Calculated properties

[r2SCAN+rVV10] P2S3 (diphosphorus trisulfide) (space group P2_1/c): interlayer slip barrier per unit area = 4.60 meV/Å², sliding barrier ΔE_slide (larger value if there are two inequivalent gaps) = 4.60 meV/Å²
[band alignment in G0W0 (on r2SCAN's bands)] BeCd4Te5 (space group I-4), (132) facet: ionization energy (G0W0) = 6.34 eV, EA (G0W0) = 4.15 eV, G0W0 hole injection barrier from CdTe at the lowest-energy surface = 0.05 eV, limiting band-offset barrier for carriers from CdTe (G₀W₀) = 0.05 eV, G0W0 conduction band offset relative to CdTe for the most stable surface = 0.34 eV
[r2SCAN meta-GGA] Al3Rh2Sr (space group Cmcm): K0 = 100 GPa
[an optimally tuned hybrid with spin-orbit coupling] MgCu2SiSe2S2 (space group C2): theoretical band-gap energy = 2.78 eV
[RPBE] AgSb2 (space group C2/c), (100) facet: DFT-RPBE COOH adsorption energy = -0.01 eV, DFT-RPBE HCOO adsorption energy = -0.37 eV, DFT-RPBE adsorption energy of COOH relative to that of HCOO = 0.364 eV
[r2SCAN meta-GGA] Al2La5 (space group C2/c), (201) facet: work function Φ = 3.07 eV
[optB86b-vdW] LiH2SeI (space group Pmma): density ρ = 3.45 g/cm3, energy relative to competing phases = 57 meV atom⁻¹
[RPBE] Ga2Nb3 (space group P4/mbm), (110) facet, slab: large: DFT-RPBE adsorption energy E_ads of H = -1.04 eV, DFT-RPBE adsorption energy E_ads of N = -2.70 eV, RPBE adsorption energy difference E_ads(H) − E_ads(N) = 1.658 eV
[r2SCAN+rVV10] CsPO3 (space group P21/c): theoretical band-gap energy = 6.13 eV
[r2SCAN+rVV10] Ta2LaGe2 (space group I4/mmm): mean atomic volume = 20.5 Å^3/atom
[r2SCAN meta-GGA] SnCuLa3S7 (space group P6_3): mean atomic volume = 23.7 Å^3/atom
[r2SCAN+rVV10] SrGa2 (strontium digallide) (space group P6/mmm): K0 = 49 GPa
[GGA-PBEsol] MoSn7O16 (space group C2): mean atomic volume = 11.9 Å^3/atom
[r2SCAN+rVV10] SnSb2Te3 (space group P-3m1), neutral Sb-site vacancy, under antimony-rich conditions: defect formation enthalpy ΔHf = 1.21 eV
[r2SCAN meta-GGA] rock-salt vanadium(III) nitride: magnetic moment per atom = 0.00 μB per atom
[r2SCANh] Ag3La20LiS32 (space group I-4): magnetic moment per atom = 0.00 μB per atom
[r2SCAN+rVV10] SrTeS3 (space group Pna2_1): minimum energy separation to the next conduction band for states near the CBM = 0.04 eV, smallest principal value of the conduction-band effective mass tensor = 0.50 m₀, m*e along the heaviest axis = 2.01 m₀, absolute CBM offset between spin channels = 0.00 eV, interband spacing to the next-higher band at the electron band edge = 0.12 eV, closest approach in energy of the top valence band to the next lower band around the VBM = 0.34 eV
[QSGW with the vertex] kesterite-type ZnAg2GeS4: fundamental gap from vertex-corrected quasiparticle self-consistent GW = 2.57 eV, minimum vertical gap Eg,dir at the vertex-corrected QSGW level = 2.57 eV [experiment: ZnAg2GeS4 (phase not stated): band gap = 2.5 eV (powder); ZnAg2GeS4 (tetragonal, I-42m): band gap = 2.5 eV]
[r2SCAN meta-GGA] Ga2Pd3Y (space group P6_3/mmc): elastic shear modulus = 48 GPa, Young's modulus E = 129 GPa
[r2SCAN+rVV10] FeUB4 (space group Pbam): magnetic moment per atom = 0.46 μB per atom
[r2SCAN meta-GGA] Zn7Nb6 (space group R-3m), (11-20) facet: surface energy = 2.20 J m⁻²
[r2SCAN meta-GGA] SnHg3Mg8Se12 (space group P1), (10-1) facet: surface energy = 0.30 J m⁻²
[LDA against the same mixture relaxed again] La3SiN (space group Pnma), compare: mixture: formation energy with respect to competing phases (LDA) = 24 meV atom⁻¹
[r2SCAN meta-GGA] GaCoGe2 (space group Cmcm), Ta at infinite dilution: solution enthalpy ΔH_sol of tantalum = -0.35 eV, solution energy of Ta at the solubility limit = 0.86 eV, Ta solute misfit volume ΔV = 0.7 Å^3
[HSE06 hybrid DFT] Sc2Ba2O5 (space group Ima2): theoretical band-gap energy = 4.21 eV
[r2SCAN+rVV10] Sc10In3Te3 (space group P-62m): largest site-resolved magnetic moment = 0.23 μ_B, net magnetization = 0.00 T, Fermi-level spin polarization magnitude = 0.00 %, ferromagnetic stabilization energy relative to the lowest competing magnetic order = -5 meV per magnetic atom
[r2SCAN meta-GGA] Ni4TmAs2 (space group P4_2/mnm): formation energy per atom = -0.66 eV atom⁻¹
[r2SCAN+rVV10] In2AlAsSe3 (space group Cm): formation energy of a surface Se vacancy = 1.01 eV
[r2SCAN meta-GGA] hexagonal niobium diboride, Cd at infinite dilution: solution enthalpy ΔH_sol of cadmium = 3.25 eV, solution energy of Cd at the solubility limit = 3.25 eV, Cd solute misfit volume ΔV = 4.1 Å^3
[r2SCANh] Sn7AlO16 (space group Immm): mean atomic volume = 11.6 Å^3/atom
[r2SCAN meta-GGA] SmNaO2 (space group R-3m): mean atomic volume = 14.7 Å^3/atom
[HSE06 hybrid DFT] Sn2BF7 (space group Pnma): theoretical min. direct gap = 5.41 eV, theoretical band gap including spin-orbit coupling = 5.37 eV